Simulation summary

Formula  Symmetry  Theory  E_f [eV per atom]
Sn2PbHgSeTe3  Amm2  PBEsol  -0.27
CdHg3SeSTe2  Cm  MACE-MPA-0 (machine-learned potential)  -0.26